baddeleyite-type HfO2, (Ti_Hf + N_i) complex, charge 0, spin 1/2, about C1 symmetry, nucleus: Hf with 6 O at 2.03 to 2.25 Å and 1 N at 2.24 Å, 2.24 Å from the atom with the most spin; DD-PBE0 on HSE06 geometries (remark: this charge is never the stable one); N↑ − N↓ in the atom's Voronoi cell: 0.006 electrons
beta-Ga2O3 (C2/m), (In_Ga + Li_Ga) complex, charge -1, spin 1/2, on the Ga site with 4 O at a mean 1.84 Å and the Ga site with 6 O at a mean 2.00 Å, about C1 symmetry, nucleus: Ga with 4 O at 1.78 to 1.88 Å, 3.23 Å from the atom with the most spin; DD-PBE0 on HSE06 geometries; N↑ − N↓ in the atom's Voronoi cell: -0.001 electrons